* IrAgCs2Cl6 (110) in #225, film 7.1 angstroms in thickness: sX-LDA ionisation energy 6.8 eV
* Mo5Sc (010) in #65, film 9.6 angstroms in thickness: optPBE-vdW (remark: doubtful: it includes the strain energy of another functional's geometry) specific surface energy 3.9 J/m^2